Simulation summary

crystal & symmetry & case & method & remark & result \\
\hline
Ga3ZnTi2 & R-3m & same cell size and shape as Zr2ZnGa3 & vdW-DF2 & - & DOS near EF (about ±0.2 eV) 0.771 states/eV per atom \\
Cr2NbC2 & R-3m & - & DFT-LDA & - & DOS near EF (about ±0.2 eV) 0.866 states/eV per atom \\
V2TiMoSi4 & Pmm2 & - & hybrid DFT (HSE06) & doubtful: it relaxed to a cell whose proportions differ from the given one's by over 8% & DOS near EF (about ±0.2 eV) 0.335 states/eV per atom \\
CuV3 & Cmmm & at 5 gigapascals & DFT (PBEsol) & - & DOS near EF (about ±0.2 eV) 0.877 states/eV per atom; mean Fermi velocity ⟨vF⟩ 3.367 10⁵ m/s \\